Crystal, Space group, Case, Functional, Remark, Result
ZnSiN2 (zinc silicon nitride), P-6m2, -, r²SCAN+D3(BJ)-ATM, -, density of states within about 0.2 eV of the Fermi level 0.259 states/eV per atom; mean Fermi velocity 5.312 10⁵ m/s
HgS (mercury(II) sulfide), P3121, at 1 GPa, DFT-LDA, -, density of states within about 0.2 eV of the Fermi level 0.391 states/eV per atom
SnWS4, -, freestanding sheet, optB88-vdW, -, density of states within about 0.2 eV of the Fermi level 0.277 states/eV per atom
AgCu2Ti, F-43m, -, DFT (PBE), -, density of states within about 0.2 eV of the Fermi level 0.885 states/eV per atom; mean Fermi velocity 3.015 10⁵ m/s
NiCd2Al, Pm, -, r2SCAN meta-GGA, -, density of states within about 0.2 eV of the Fermi level 0.396 states/eV per atom
GdFe2Si2, I4/mmm, on the lattice of GdRu2Si2, DFT (PBEsol), -, density of states within about 0.2 eV of the Fermi level 0.762 states/eV per atom; spin polarisation near the Fermi level -0.98 %; largest spin moment on one atom 6.812 μB
Cu2NiAl, Fm-3m, -, RPBE, -, density of states within about 0.2 eV of the Fermi level 0.409 states/eV per atom; mean Fermi velocity 7.935 10⁵ m/s
rhombohedral elemental bismuth, R-3m, "-1.5% biaxial strain in the (0001) plane, other dimensions held", rSCAN, -, "density of states within about 0.2 eV of the Fermi level 0.081 states/eV per atom; energy relative to the unstrained cell 5.080 meV/atom; mean in-plane stress, positive in tension -1.518 GPa"
SnPbGe2, P-4m2, -, DFT-LDA, -, density of states within about 0.2 eV of the Fermi level 0.118 states/eV per atom
PdNiGeSi, Pmn21, +1.5% biaxial strain in the (001) plane, TPSS, -, "density of states within about 0.2 eV of the Fermi level 0.258 states/eV per atom; energy relative to the unstrained cell 4.416 meV/atom; mean in-plane stress, positive in tension 3.257 GPa"
Ag2PbTiO4, I-4m2, -, DFT (PBE), -, density of states within about 0.2 eV of the Fermi level 0.242 states/eV per atom; spin polarisation near the Fermi level 62.55 %; largest spin moment on one atom 0.158 μB
Mn2AuAl, Pmmm, -, DFT (PBE), -, density of states within about 0.2 eV of the Fermi level 0.739 states/eV per atom; mean Fermi velocity 3.223 10⁵ m/s; spin polarisation near the Fermi level -50.93 %; largest spin moment on one atom 3.292 μB
TaPbS2, P63/mmc, -, revTPSS, -, density of states within about 0.2 eV of the Fermi level 0.316 states/eV per atom
LiCuPbN2, P-4m2, at 12 GPa, DFT-LDA, doubtful, density of states within about 0.2 eV of the Fermi level 0.084 states/eV per atom
InFeO3, Pm-3m, -, DFT (PBE), -, density of states within about 0.2 eV of the Fermi level 0.462 states/eV per atom; spin polarisation near the Fermi level -48.37 %; largest spin moment on one atom 2.509 μB; shear modulus (Hill average) 65.06 GPa; Young's modulus (Hill average) 172.7 GPa; elastic constant C11 244.7 GPa
FeNiB2, Pmn21, +6.75% shear strain between [001] and [010], optB88-vdW, doubtful, density of states within about 0.2 eV of the Fermi level 0.367 states/eV per atom